DFT results

## iridium trioxide (IrO3) in Cmcm, no. 63
vdW-DF3-opt2 results
formation energy per atom: -0.6 eV/atom

## AlRbH4 in F-43m, no. 216
DFT-r2SCAN results
formation energy per atom: -0.2 eV/atom